Simulation summary

At the HSE06 level, Cl on the F site (Cl_F) in CsIF6 (R-3) (1 in 18) shows a substitution energy of 1.1 eV. At the HSE06 level, a neutral Mn-site vacancy (V_Mn) in ZrMnZn4 (F-43m) (24-atom cell) (remark: doubtful) shows a net spin moment of the cell of 4.316 μB. According to N12, a (001)-oriented Mg2PdSn2 surface (I4_1/amd) (9.8 Å film) has a surface energy of 0.8 J/m². According to r²SCAN, a neutral Se-site vacancy (V_Se) (next to 2 Au, 2 Ba and 2 Gd) in BaGdAuSe3 (Cmcm) (36-atom cell, from the pure elements) has a formation energy of 1.8 eV. According to v2-sregTM, a (001)-oriented TaCo2B4 surface (Immm) (12.4 Å film) has a density of states within about 0.2 eV of the Fermi level of 0.472 states/eV per atom. According to r²SCAN, Mn substituting for Cu in triclinic CuWO4 (P-1) (1 in 4) (remark: not the ground state) has a lattice constant a of 4.688 Å, a lattice constant b of 4.890 Å, a lattice constant c of 5.820 Å, a mean distance from the doped site to its 4 nearest neighbours of 1.971 Å and a change in volume per atom of -0.614 %. At the PBEsol level, a (001)-oriented CaLa4Te5 surface (I4/mmm) (16.0 Å film) shows a work function of 3.0 eV. At the optPBE-vdW level, a (110)-oriented TaCu5 surface (P4/mmm) (7.7 Å film) (remark: doubtful: it includes the strain energy of another functional's geometry) shows a surface energy of 1.8 J/m².